formula  symmetry  system  theory  remark  result
amorphous mixed oxide of indium, gallium and zinc in the atomic proportions 2:3:1  -  O atom (bonded to 1 In and 2 Ga; 2.90 Å from the defect) at an O vacancy (charge 0; the missing O was bonded to 2 Ga and 1 Zn; nearest metals Ga at 1.5 Å, Zn at 1.8 Å, In at 2.5 Å, Ga at 3.0 Å and Zn at 3.2 Å)  LAK on r²SCAN geometries  such values missed their lab check; a learned potential made the glass  quadrupole coupling C_Q of ¹⁷O 5.44 MHz
Al(CH3)3 adsorbed on Mo(110) already carrying 5.3 I adatoms per square nanometre  -  1.12 nm² surface supercell  r²SCAN+rVV10//rev-vdW-DF2  the same calculation in rev-vdW-DF2 missed its lab check on clean surfaces; an adsorbed state may be short-lived; it binds differently on the clean surface  change in adsorption energy from the clean surface (positive if weaker) 1.63 eV
single Sc-for-Ta substitution 0.9 Å deep in the N-terminated ε-TaN(10-11) slab  -  -  rev-vdW-DF2  this method missed its lab check on pure metals  substitution energy (Sc taken from solid Sc, Ta returned to solid Ta) -1.08 eV; segregation energy (from the like site 3.3 Å deep, negative if this site is favored) -0.62 eV
amorphous InGaZnO4 surface with 6.9 OH groups per nm²  -  gain peak (mostly the bend of OH bonded to Si) in the infrared difference spectrum (after less before, reacting groups only, field normal to the surface, 20 cm-1 line width) of the step O-SiH3* + H2O → O-SiH2(OH)* + H2 (earlier: SiH3(NiPr2) binds at O-H and loses NiPr2 as HNiPr2), 1.2 nm² supercell  r²SCAN+rVV10  not checked against measurements; one small patch, and a learned potential made the glass; the product may have lower forms  infrared intensity gained (per cell, as that of one line of the same height) 4.1 km/mol
HfCp(NMe2)3 adsorbed on bare wurtzite ZnO(10-10)  -  adsorbed as the whole molecule, 0.54 per square nanometre  ωB97M-V//r²SCAN+rVV10  not checked against measurements; partly dissociated, with a bond stretched by over 18%  adsorption energy (negative if bound) -3.18 eV
α-cristobalite SiO2(101) with a single-silanol density of 4.9 nm⁻²  -  band of the bend of CH bonded to two C and Hf (the 5th highest in wavenumber of 7 such; one mode per cell) at the reacting site after the step O-H* + Hf(MeCp)2Me(OMe) → O-Hf(MeCp)Me(OMe)* + MeCpH, 1.6 nm² supercell  r²SCAN+rVV10  such values missed their lab check in r2SCAN+rVV10; the product may have lower forms  harmonic wavenumber 913 cm-1
amorphous In-Zn oxide (In:Zn = 1:3)  -  O atom (bonded to 2 In and 2 Zn; 3.39 Å from the defect) at an O vacancy with one H 3.7 Å away (charge -1; as H on metal; the missing O was bonded to 4 Zn; the metals nearest to the vacant site are Zn at 1.3 Å, Zn at 1.7 Å, Zn at 1.7 Å, Zn at 2.8 Å and In at 3.3 Å)  HSE06 on r²SCAN geometries  such values missed their lab check; a learned potential made the glass; it may ionize in a larger cell; metals trap two of the electrons, and in HSE06 such forms are almost never as stable as charge +1; includes a lasting rearrangement of the glass  quadrupole coupling C_Q of ¹⁷O -1.48 MHz
amorphous mixed oxide of indium, gallium and zinc in the atomic proportions 5:1:3  -  In atom (bonded to 5 O; 3.82 Å from the defect) at an O vacancy holding two H (charge +2; as one H on metal and a hydroxyl; the missing O was bonded to 2 In and 2 Zn; nearest metals In at 1.9 Å, Zn at 2.1 Å, Zn at 2.2 Å, In at 2.6 Å and Zn at 3.7 Å)  r2SCAN  such values missed their lab check, which had only other elements; a learned potential made the glass  quadrupole coupling C_Q of ¹¹⁵In 245 MHz; field-gradient asymmetry η 0.70
wurtzite GaN  -  Ir_Ga, charge -1, spin 3/2, about C3v symmetry, nucleus: N with 3 Ga at 1.90 to 1.91 Å and 1 Ir at 2.14 Å, 2.14 Å from the atom with the most spin, mean of 3 alike  PBEsol on HSE06 geometries  -  isotropic ¹⁴N hyperfine coupling a 6.82 MHz; axial ¹⁴N hyperfine coupling b (A∥ = a + 2b) 1.54 MHz; quadrupole coupling eQVzz/h of ¹⁴N 0.00 MHz; net spin on the atom (in its Voronoi cell) 0.190 electrons
Pd  No. 225  under (111)[-1-12] shear, all other stress components relaxed  r2SCAN  a lower, probably false magnetic state was set aside; past the first instability in r2SCAN  strain normal to the plane (at 23.6% shear strain) 6.3 %; strain normal to the plane (at 24.5% shear strain) 6.6 %; strain normal to the plane (at 25.4% shear strain) 7.0 %; strain normal to the plane (at 26.2% shear strain) 7.3 %; strain normal to the plane (at 28% shear strain) 8.0 %; strain normal to the plane (at 31.5% shear strain) 9.3 %
Ti,C-codoped wurtzite AlN with 2.08% of the cation sites occupied by Ti and 2.08% of the anion sites by C  -  fully relaxed, one Al47TiCN47 SQS, uniform switching through the layered hexagonal (P6_3/mmc) structure  r²SCAN+rVV10  -  mean travel of the anions relative to the cations 1.164 Å; effective charge of an anion over its travel -3.00 e
clean monoclinic ZrO2(-111) slab  -  O atom (bonded to C, and to Zr of the surface; O-C 1.17 Å, O-surface Zr 2.43 Å; one of 2 alike) of intact adsorbed W(CO)6, surface coverage 0.75 nm⁻²  r²SCAN on r²SCAN+rVV10 geometries  -  Bader charge of O (ground state) -1.23 e; Bader charge of O (with the core hole, counting its charge) -0.76 e; adsorbate's gain of Bader electrons with the core hole (which overstates the charge transfer) 0.16; range of the initial-state O 1s shifts over the like atoms (highest less lowest) 0.17 eV
zincblende Si0.5Ge0.5  -  Ga_Si-H_i pair, an ordered alloy, charge -1, spin 1/2, about Cs symmetry, nucleus: Si with 4 Ge at 2.39 to 2.40 Å, 8.23 Å from the atom with the most spin, mean of 2 alike  DD-PBE0 on HSE06 geometries  this charge is never the stable one; probably depends on the cell's size; the isotropic part lacks core polarization  isotropic ²⁹Si hyperfine coupling a -23.9 MHz; axial ²⁹Si hyperfine coupling b (A∥ = a + 2b) -1.05 MHz
cubic Y2O3  -  Ni_Y, at the Y site with 6 O neighbors (average distance 2.28 Å), spin moment 1 μB in the -2 charge state and 0 μB in the -3 charge state, with the -2 charge state in a metastable structure  DD-r²SCAN  it has rearranged away from the named sites; a lower electronic state was found; the host also self-traps holes; such values missed their lab check  emission width at 0 K (hole capture at charge -3) 0.48 eV
Ta2C  P-3m1  In on Ta's site  r2SCAN  not checked against measurements  solution energy (against bulk In and bulk Ta) 3.26 eV
hydrogen-covered silicon (001)-2×1 surface with its in-plane lattice parameter changed by −1.5%  -  neutral N atom on Si's site, surface cell area 2.29 nm²  HSE06-D3(BJ)//r²SCAN+rVV10  r2SCAN+rVV10 missed its lab check; includes a rearrangement of the surface; the dopant has lost some of that site's bonds  segregation energy from the ninth atomic layer to the second atomic layer (negative if favourable) -0.83 eV
TaC  No. 225  dissolved Sb, Δμ_i ≤ 0 and vacancy E_f ≥ 0 as the only bounds on the rich limits, no limits from other compounds  RPBE on r²SCAN geometries  the same calculation in r2SCAN missed its lab check; may not be converged with the cell's size; this route is in doubt  equilibrium activation energy of diffusion by C vacancies, from its most stable site (Ta-rich) 5.76 eV; equilibrium activation energy of diffusion by C vacancies, from its most stable site (C-rich) 7.00 eV
the gas-phase addition MoO2Br2 + HCOOH → MoO(HCOO)(OH)Br2  -  -  PW6B95-D3(BJ)//ωB97X-D3(BJ)  not checked against measurements  reaction enthalpy at 298 K 2.7 kJ/mol
decomposition SiClOCH(CH3)2* → CH3CH(CH3)O* + SiCl* on Si/Ti-terminated C54-structured TiSi2(131) (axes a < b < c)  -  -  rev-vdW-DF2  -  O-Si distance in the transition state (breaking bond) 2.37 Å; magnitude of the transition state's imaginary frequency (rigid slab) 171 cm-1; net Bader charge on the adsorbate in the transition state -0.86 e; zero-point correction to the forward barrier -0.02 eV
gaseous SiF2I  -  name: difluoroiodosilyl radical  G0W0@ωB97X-D3(BJ)//ωB97X-D3(BJ)  not checked against measurements  binding energy of occupied level 7 (counted from the highest, with levels of like energy grouped) 16.3 eV; binding energy of occupied level 8 (counted from the highest, with levels of like energy grouped) 17.0 eV; binding energy of occupied level 9 (counted from the highest, with levels of like energy grouped) 17.2 eV; binding energy of occupied level 10 (counted from the highest, with levels of like energy grouped) 18.0 eV; binding energy of occupied level 11 (counted from the highest, with levels of like energy grouped) 19.6 eV; binding energy of occupied level 12 (counted from the highest, with levels of like energy grouped) 22.1 eV
ZrN  No. 225  Rh_N, Δμ_i ≤ 0 and vacancy E_f ≥ 0 as the only bounds on the rich limits, no limits from other compounds  PBEsol on r²SCAN geometries  not checked against measurements  solution energy (Zr-rich, Rh from bulk Rh) 2.61 eV; solution energy (N-rich, Rh from bulk Rh) 5.59 eV
hydroxylated monoclinic HfO2(-111) with 2.3 terminal and 2.3 bridging OH/nm²  -  reaction Co(CO)3(NO) → Co(CO)2(NO)* + CO (neutral ligand's displacement), surface cell area 1.31 nm²  RPBE//r²SCAN+rVV10  not checked against measurements; a higher saddle may lie on the way; a more strongly bound state lies off this path  activation barrier (from the adsorbed state) 1.31 eV; overall barrier (largest rise from any state to a later one, desorption included) 1.80 eV
In-Ga-O in the amorphous phase (In:Ga at. ratio 1:5)  -  In atom (bonded to 5 O; 3.01 Å from the defect) at interstitial H (charge -1; as a hydroxyl; nearest metals Ga at 2.6 Å, Ga at 2.6 Å, Ga at 2.7 Å, Ga at 2.8 Å and Ga at 3.0 Å)  LAK on r²SCAN geometries  such values missed their lab check, which had only other elements; a learned potential made the glass; metals trap two of the electrons, and in HSE06 such forms are almost never as stable as charge +1; includes a lasting rearrangement of the glass  quadrupole coupling C_Q of ¹¹⁵In -103 MHz
amorphous-phase In2O3  -  O atom (bonded to 4 In at 2.14 to 2.20 Å), defect-free, melt-quenched sample 7  r2SCAN  such values missed their lab check; a learned potential made the glass  quadrupole coupling C_Q of ¹⁷O 2.58 MHz; field-gradient asymmetry η 0.32
zinc-blende GaP  F-43m  vacancy of P, net spin 0 μB at charge -1 and 1 μB at charge -2  DD-r²SCAN + one-dimensional multiphonon theory with HSE06 coupling  one charge is never the lowest (negative U); from an extrapolated curve; such values missed their lab check badly, and real capture can be far faster  direct multiphonon capture cross-section at 300 K (electron capture at charge -1) 6.2e-17 cm²
zinc-blende GaAs  F-43m  Si on Ga's site next to a vacancy of Ga, charge -1, spin 1/2, about C1 symmetry, nucleus: As with 3 Ga at 2.45 Å, with the most spin  r²SCAN on HSE06 geometries  -  net spin on the atom (in its Voronoi cell) 0.386 electrons
As2Se3  No. 12  Re_As, at the 4i position with 6 Se nearest neighbours at 2.68 Å on average  r²SCAN+rVV10 with HSE06 band edges  this method missed its lab check on levels  zero phonon line (hole capture at charge -1) 0.77 eV; relaxation energy (hole capture at charge -1) 0.34 eV; classical barrier to nonradiative capture (hole capture at charge -1) 0.13 eV
an O dangling bond (backed by two Hf) near the interface of amorphous HfO2 on monolayer MoS2  -  1.5 Å into the amorphous HfO2 from interface 2, total charge 0, reaction: O-H + H′2 → O-H′ + HH′  RPBE + transition-state theory with a kT/h prefactor  one path at one site in one model; may include a change elsewhere in the stack; not checked against measurements  log10 of the zero-point-corrected forward rate per second (at 125 °C) -9.3; log10 of the zero-point-corrected forward rate per second (at 400 °C) 0.0; log10 of the zero-point-corrected reverse rate per second (at 125 °C) -5.2; log10 of the zero-point-corrected reverse rate per second (at 400 °C) 2.4
lone Al atom adsorbed on Rh(111) with both in-plane lattice constants expanded by 1.5%  -  -  transition-state theory on r²SCAN+rVV10 with PBEsol's prefactor  not checked against measurements; the slab's magnetism may be an artefact  rate per path of hopping in the easiest direction (25 °C) 5.4e+08 s⁻¹; rate per path of hopping in the easiest direction (100 °C) 3.3e+09 s⁻¹; rate per path of hopping in the easiest direction (250 °C) 2.6e+10 s⁻¹; rate per path of hopping in the easiest direction (400 °C) 8e+10 s⁻¹
aqueous oxidation of the Si-H bond of SiH2(CH3)-H (a cluster model of hydrogen-rich SiC or SiCO) by H2O2  -  concerted oxidation with 3 additional explicit waters, etchant concentration 1 mol L⁻¹  PBE0-D3(BJ)/SMD//B3LYP-D4  this method missed its lab check  Gibbs energy of the reactant complex relative to the separated reactants (25 °C) 26.5 kJ/mol; Gibbs energy of the transition state relative to the separated reactants (Si-O forms, H-O forms, Si-H breaks and O-O breaks, 25 °C) 132.9 kJ/mol; Gibbs energy of the product complex relative to the separated reactants (25 °C) -403.3 kJ/mol
Ga-Zn-O in the amorphous phase (Ga:Zn at. ratio 2:1)  -  O atom (bonded to 3 Ga; 3.28 Å from the defect) at an O vacancy (charge +2; the missing O was bonded to 2 Ga and 1 Zn; nearest metals Zn at 2.2 Å, Ga at 2.9 Å, Ga at 3.4 Å, Ga at 3.4 Å and Zn at 3.4 Å)  LAK on r²SCAN geometries  such values missed their lab check; a learned potential made the glass; includes a lasting rearrangement of the glass  quadrupole coupling C_Q of ¹⁷O 5.88 MHz
cubic BAs  -  interstitial Ge diffusion, path: the lowest for long-range travel, charge 0  HSE06  not checked against measurements  migration barrier 2.01 eV; migration volume (positive if pressure raises the barrier) -3.0 Å³; slope of the migration barrier with tensile biaxial strain in the (001) plane (minimum over orientations) -49 meV/%; slope of the migration barrier with tensile biaxial strain in the (001) plane (maximum over orientations) 167 meV/%; slope of the migration barrier with tensile strain under uniaxial stress along [110] (minimum over orientations) -85 meV/%; slope of the migration barrier with tensile strain under uniaxial stress along [110] (maximum over orientations) 131 meV/%